{"formula": "MgTiRhTl", "sg": "F-43m", "xc": "r²SCAN", "remark": "doubtful", "harmonic mean of the directional hole effective masses [m₀]": 0.799}
{"formula": "CsGeTeS₂", "sg": "P1, No. 1", "xc": "r²SCAN-L", "remark": "doubtful", "harmonic mean of the directional hole effective masses [m₀]": 0.699}
{"formula": "ScNbS₄", "sg": "P2/c, No. 13", "xc": "r²SCAN", "harmonic mean of the directional hole effective masses [m₀]": 0.327}
{"formula": "NaCaAsO₄", "sg": "I4̄, No. 82", "xc": "WC", "remark": "doubtful", "harmonic mean of the directional hole effective masses [m₀]": 6.206}
{"formula": "Mg2AlNO2", "sg": "Cmc21", "xc": "r²SCAN", "remark": "doubtful", "harmonic mean of the directional hole effective masses [m₀]": 4.604}
{"formula": "ordered SrCaMgSb₁.₅As₀.₅", "sg": "Cm, No. 8", "xc": "SOGGA", "harmonic mean of the directional hole effective masses [m₀]": 0.263}
{"formula": "OsRuFe₂P₈", "sg": "C2/m, No. 12", "xc": "r²SCAN", "remark": "doubtful", "harmonic mean of the directional hole effective masses [m₀]": 1.441}
{"formula": "Cd₂Pb₂SnS₅", "sg": "R3m, No. 160", "xc": "PBEsol+U", "harmonic mean of the directional hole effective masses [m₀]": 0.468}
{"formula": "ordered Rb₀.₅Na₀.₅CaAs₀.₅Sb₀.₅", "sg": "P4mm, No. 99", "xc": "PBEsol", "harmonic mean of the directional hole effective masses [m₀]": 0.933}
{"formula": "Pb2ZnSSe2", "sg": "Imm2", "xc": "r²SCAN", "harmonic mean of the directional hole effective masses [m₀]": 0.762}
{"formula": "Na₃InP₂", "sg": "Ibam, No. 72", "xc": "HLE17", "harmonic mean of the directional hole effective masses [m₀]": 0.564}
{"formula": "SnHfS₄", "sg": "R3m, No. 160", "xc": "r²SCAN+rVV10", "harmonic mean of the directional hole effective masses [m₀]": 0.614}
{"formula": "YGaTe2", "sg": "Amm2", "xc": "MS-PBEl", "remark": "doubtful", "harmonic mean of the directional hole effective masses [m₀]": 0.288}
{"formula": "Tl₂TiBr₆", "sg": "C2/m, No. 12", "xc": "GLLB-SC", "harmonic mean of the directional hole effective masses [m₀]": 1.706}
{"formula": "NaICl₆", "sg": "R3̄, No. 148", "xc": "HSE06", "remark": "doubtful", "harmonic mean of the directional hole effective masses [m₀]": 7.372}
{"formula": "half-Heusler NbIrGe", "xc": "PBEsol", "remark": "doubtful", "harmonic mean of the directional hole effective masses [m₀]": 0.664}